DFT results

Task: estimate the WC result for Co₅Cu [P3̄m1] (ε_biax = +1.6% in the (0001) plane, all other strains zero).
Answer: total magnetic moment per atom 1.4 Bohr magnetons per atom

Q: What does LDA give for Zr₄Cr₂C₃N₃ [P4mm] (antiferromagnetic order between adjacent (100) planes) (remark: doubtful: the run may have ended in a false, metastable or unconverged electronic or spin state)?
A: The total magnetic moment per atom is 0.0 Bohr magnetons per atom.